* Ba3TiO5 (space group P-43m): MS2 me* 0.45 mₑ
* HgV2O6 (space group Amm2): OFR2 me* 1.06 mₑ
* C6H9N3S2 (space group P2_1), (001)-plane biaxial strain: -3%: rVV10 (remark: doubtful) me* 2.22 mₑ
* Al5P3As2 (space group C2): r2SCAN+D3(BJ) (remark: doubtful) me* 0.32 mₑ
* NiAs-type BeSe, pressure: 6 GPa: DFT (PBEsol) me* 0.42 mₑ
* C2F6Hg2O6S2 (space group P-1), pressure: 1.5 GPa: r2SCAN+D3(BJ) (remark: doubtful) me* 6.38 mₑ
* C6H8B2Te4 (space group P-1), pressure: 0.5 GPa: DFT-LDA me* 1.45 mₑ
* Zr3S4Se2, free-standing 2D crystal: DFT (PBEsol) (remark: doubtful) me* 0.39 mₑ